According to DFT (r2SCAN), PdCu5Au4 (P4/mmm) has an average partial charge on palladium by Bader partitioning of -0.29 e, an average partial charge on copper by Bader partitioning of 0.34 e and an average partial charge on gold by Bader partitioning of -0.35 e.